Simulation summary

compound & space group & system & method & remark & result \\
\hline
wurtzite GaN & P63mc & B on Ga's site next to a vacancy of Ga, in its lowest form at each charge & HSE06 & the spin is unsure; not checked against measurements & ΔE$_f$ (q = 0) at a hydrostatic volume change ΔV/V$_0$ = +1.5% 169 meV; change in defect formation energy at +2% biaxial strain in the (001) plane for charge state 0 234 meV; ΔE$_{form}$ (+1% strain, uniaxial stress ∥ [100], q = 0, most stable orientation) 6 meV \\
HfZrO4 & Pc & Al on Zr's site next to Ti on Hf's site, an ordered alloy, in its lowest form at each charge & HSE06 & the supercell may bias an open shell's anisotropy; a doubtful electronic state; not checked against measurements & hydrostatic strain-induced shift in formation energy for charge state q = -2 at ΔV/V = +1.5%, with E$_F$ at the valence band maximum 1 meV; change in defect formation energy at -2% biaxial strain in the (001) plane for charge state -2, with the Fermi level at the VBM -221 meV; change in defect formation energy at +2% biaxial strain in the (001) plane for charge state -2, with the Fermi level at the VBM -56 meV; change in defect formation energy at -1% strain under uniaxial stress along [100], charge state -2, Fermi level at the VBM 0 meV; change in defect formation energy at +1% strain under uniaxial stress along [100], charge state -2, Fermi level at the VBM -30 meV \\